Simulation summary

Au2Cd2AsSb in P3m1, No. 156 | HSE06 | theoretical E_gap: 0.00 eV
Co6TiSi5 in Cmmm, No. 65, pressurized to 3 GPa | HSE06 | magnetization M: 0.50 μB per atom
SnPtBa in P2_13, No. 198 | PBEsol | volume: 29.6 Å^3/atom
Sr2LaTaO6 in R-3, on the lattice of Ba2LaTaO6 | DD-r2SCANH | theoretical E_gap: 5.99 eV
CoSrF6 in R-3m, No. 166 | HISS (remark: doubtful: the run may have ended in a false, metastable or unconverged electronic or spin state) | highest spin magnetic moment among all atomic sites: 2.890 μB
InAu6Ba2 in Fm-3m, No. 225 | PBEsol | volume: 24.6 Å^3/atom
C2H8ClN5O in P-1, No. 2, -4.5% axial strain in the [001] direction | LDA (remark: doubtful) | average electron effective mass: 5.78 m_0
W2TaGe in Ama2, No. 40 | N12 | formation energy from the elements: -0.11 eV per atom
Ni2Pd in P-3m1, No. 164 | MACE-MPA-0 (machine-learned potential) | elastic stiffness coefficient c44: 73.08 GPa | Poisson's ratio (Voigt–Reuss–Hill average): 0.316 | longitudinal sound velocity vl (polycrystalline): 5.473 km/s | transverse elastic wave velocity in the polycrystal: 2.837 km/s | elastic Debye temperature θD: 405.9 K
Ti3Nb2ZrGe2Si in Amm2, No. 38 | r2SCAN-L (remark: doubtful: it includes the strain energy of another functional's geometry) | formation energy from the elements: -0.67 eV per atom
SnIrRuMg in F-43m, No. 216 | optB88-vdW | formation energy from the elements: -0.23 eV per atom
Bi3SbS3 in P2_1/m, No. 11, biaxially strained by +2% in the (100) plane, cell otherwise fixed | PBEsol | strain energy per atom: 5.845 meV/atom | average in-plane normal stress (+ tensile, − compressive): 1.561 GPa